r2SCAN run on AlMo(0 0 1) surface [Fd3̄m], 7.7 Å slab finished: mean nearest-neighbour (NN) spacing = 2.654 Å, slab thickness between the outermost nuclei = 6.276 Å, shortest interatomic contact = 2.627 Å
r2SCAN run on Pd3PtGe2 [C2/c], (001) surface, 5.7 Å film finished: mean nearest-neighbour (NN) spacing = 2.441 Å, slab thickness between the outermost nuclei = 4.070 Å, shortest interatomic contact = 2.376 Å
HSE06 run on ZnCd₂SSe₂(112̄0) surface [P3m1], 10.3 Å slab finished: mean nearest-neighbour (NN) spacing = 2.465 Å, slab thickness between the outermost nuclei = 9.059 Å, shortest interatomic contact = 2.262 Å
r2SCAN run on IrRuMnGe(1 1 0) surface [F4̄3m], 8.5 Å slab finished: mean nearest-neighbour (NN) spacing = 2.533 Å, slab thickness between the outermost nuclei = 6.736 Å, shortest interatomic contact = 2.466 Å
r2SCAN run on InGa3N2As2 [Cm], (010) surface, 7.2 Å film finished: mean nearest-neighbour (NN) spacing = 2.076 Å, slab thickness between the outermost nuclei = 6.842 Å, shortest interatomic contact = 1.879 Å
PBEsol run on alpha-iron(1 1 0) surface, 9.9 Å slab finished: mean nearest-neighbour (NN) spacing = 2.406 Å, slab thickness between the outermost nuclei = 7.859 Å, shortest interatomic contact = 2.405 Å
HSE06 run on ZnCu₂SiSSe₃(0 1 0) surface [Cm], 15.4 Å slab finished: mean nearest-neighbour (NN) spacing = 2.265 Å, slab thickness between the outermost nuclei = 15.72 Å, shortest interatomic contact = 2.154 Å
r2SCAN run on CuAgSc₄(1 1 0) surface [P4/mmm], 6.9 Å slab finished: mean nearest-neighbour (NN) spacing = 2.766 Å, slab thickness between the outermost nuclei = 4.520 Å, shortest interatomic contact = 2.677 Å